We ran PBEsol on HSE06 geometries on the point defect Tc_Si in 4H-SiC (4H polytype, charge 0, spin 1/2, on the quasi-cubic site of Si, about C1 symmetry, nucleus: Tc with 4 C at 1.97 to 2.04 Å, part of the defect and with the most spin) (remark: not checked against measurements) and found that its C_Q(⁹⁹Tc) is -31.0 MHz.
We ran DD-PBE0 on HSE06 geometries on Tc on Mg's site in MgO (Fm-3m) (charge +2, spin 3/2, about Oh symmetry, nucleus: Tc with 6 O at 2.02 Å, part of the defect and with the most spin) (remark: not checked against measurements) and found that its C_Q(⁹⁹Tc) is 0.00 MHz.